r2SCAN+U gives monoclinic CeAc(BO$_3$)$_2$ (C2/c) an energy separation to the next valence band of the same spin of 0.00 eV and an energy separation between the spin-up and spin-down valence-band maxima of 2.50 eV.
r²SCAN predicts that tetragonal Gd$_2$MgO$_2$Se$_2$ (P4$_2$/nmc) has an energy separation to the next valence band of the same spin of 0.08 eV.